Simulation summary

Mg diffusion along the coincidence interface of Cu(111) with N-terminated wurtzite AlN(000-1), lattices matched 13:9 by surface cells, in-plane rotation 13.9°, AlN lattice strained to fit by -2.2% and -2.2% | DFT-r2SCAN (remark: this method missed its lab check; an idealized interface; the cell's two interfaces act on each other across the thin layer) | energy difference between substitutional Mg and the most stable state of Mg there: 0.00 eV | relative stability of the Mg_Cu–V_Cu pair (energy above the most stable Mg state there): 0.43 eV | interstitial or interstitialcy Mg defect energy, with the most stable Mg state there as zero: 0.01 eV
bare monoclinic HfO2(001), etch step COF2(g) → COF (on 1 Hf and 1 O) + F (on 2 Hf), with the surface's Hf-O formed, and Hf-O parted (COF2 breaking its C-F bond), 1.06 nm² cell | r2SCAN+rVV10 (remark: the surface is metastable, as it has a lower form) | zero-point energy change upon adsorption prior to reaction: 0.05 eV | zero-point contribution to the reaction energy, referenced to the separated reactants and taken to the product: 0.07 eV
hydroxylated α-Al2O3(0001) slab carrying 15.3 bridging OH groups per square nanometer of surface, C atom (in C12H29N3Ta; bonded to 3 H and C; one of 7 alike) of the adsorbed product of the step O-H* + Ta(NtBu)(NEt2)3 → O-Ta(NtBu)(NEt2)2* + HNEt2, adsorption density 0.73 nm⁻² | HSE06 ΔSCF on r2SCAN+rVV10 geometries (remark: its lab check passed, but had no case like this; the product may have lower forms) | binding energy E_b of the carbon 1s level with respect to the vacuum level of the surface without adsorbates (calibrated to one measured line): 288.72 eV
near-interfacial O vacancy in the HfO2/InP(001) heterostructure (In-terminated substrate), 2.1 Å into the amorphous HfO2 from interface 1, the upper cation-terminated (001) face of InP against HfO2, at a site bonded to 3 Hf | DFT-HSE06 (remark: one site in one model; a metastable level; includes a wider rearrangement of the stack; the carrier is trapped on other atoms nearby; not converged with the cell's size; this method missed its lab check; includes rebonding) | vertical CTL from q = 0 to q = +1 with respect to the InP VBM: 0.30 eV | Franck-Condon relaxation energy in charge state +1 after the vertical transition from 0: 0.39 eV | ΔQ between the relaxed geometries of charge states +1 and 0: 15.5 amu^½ Å
otherwise clean Si(001)-(2×1) with a Ge top layer, reaction In(CH3)2* → InCH3* + CH3* (decomposition of an adsorbed fragment; the group's CH3 moves to a surface Ge atom that is three or more bonds from its site, and its In atom bonds to a surface Ge atom that is two bonds from its site) at the two atoms of one dimer (Ge-In(CH3)2 and Ge-CH3), A = 2.36 nm² per surface cell | RPBE//r2SCAN+rVV10 (remark: not checked against measurements) | reaction energy to the product at the most stable site found: -1.01 eV
Q³ α-cristobalite SiO2(101) surface (4.9 SiOH nm⁻²), band of the antisymmetric B-O stretch of OH bonded to B (one mode per cell) at the reacting site before the step B-O-H* + HfCl4 → B-O-HfCl3* + HCl (earlier: BCl3 binds at O-H and loses Cl as HCl, then H2O replaces the grafted group's Cl with OH, releasing HCl (twice)), in-plane cell area of 1.6 nm² | r2SCAN+rVV10 | mean internuclear distance r of the bonds taking part in the stretch: 1.371 Å | Cartesian interatomic force constant along the bond: 28.7 eV/Å²
TDMAH adsorbed on clean Ru(10-10), molecularly adsorbed at 1.09 per nm² | r2SCAN+rVV10 (remark: this method missed its lab check) | E_ad (negative values indicate attraction to the surface): -4.80 eV
pristine AlN(10-10), band of the C-H stretch of CH3 bonded to N (the highest in wavenumber of 6 such; one mode per cell) at the reacting site after the step Hf(NMe2)4 → Hf(NMe2)3* + NMe2*, in-plane cell area of 0.9 nm² | rev-vdW-DF2 (remark: the product may have lower forms) | ω_harm: 3122 cm⁻¹